| formula | space group | method | bulk modulus [GPa] |
|---|---|---|---|
| Ta₅Nb₂N₇ | P6̄m2 | PET-OMAD-S (machine-learned potential) | 309 |
| V12GaCoRh2 | Fm-3 | MACE-MPA-0 (machine-learned potential) | 168 |